Calculated properties

Q: What does PBE0-D3(BJ)//ωB97X-D3(BJ) give for the gas-phase dissociative ionization e⁻ + InH3(SMe2) → InH3⁺ (as loosely held pieces) + Me2S + 2 e⁻ (remark: not checked against measurements)?
A: The thermodynamic threshold energy at 0 K is 10.14 eV.